First-principles data

Q: What does r²SCAN+rVV10 give for the (101) surface of AlAgTeSe (I2₁2₁2₁)?
A: The surface energy is 0.5 J m-2.

Task: estimate the rev-vdW-DF2 result for TaCOF₇ (Cm).
Answer: volumetric mass density 3.82 g/cm3 and decomposition energy (negative if stable) 51 meV atom⁻¹